DFT results

CsKTe (space group P4/nmm)
functional: r2SCAN meta-GGA
volume: 47.9 Å³ per atom

PdNiGe (space group P4/nmm), uniaxial strain ε = +0.5% along [001]
functional: GGA-PBEsol
volume: 13.3 Å³ per atom

NiZnTe (space group P4/nmm)
functional: r2SCAN+rVV10
volume: 17.1 Å³ per atom

CoZn₃ (space group I4/mmm)
functional: GGA-PBEsol
volume: 12.3 Å³ per atom